Computed values

Task: estimate the r2SCAN result for TaWCo3 [Cc].
Answer: average distance between Ta and its 8 nearest neighbours 2.589 Å and average distance between W and its 8 nearest neighbours 2.575 Å

Q: What does r2SCAN give for Ta2Nb9 [C2/m]?
A: The average distance between Ta and its 8 nearest neighbours is 2.868 Å.

Task: estimate the r2SCAN result for Ta3Nb2Ge [Cmmm].
Answer: average distance between Ta and its 8 nearest neighbours 2.838 Å

Task: estimate the r2SCAN result for Ta4CrMn [Amm2].
Answer: average distance between Ta and its 8 nearest neighbours 2.744 Å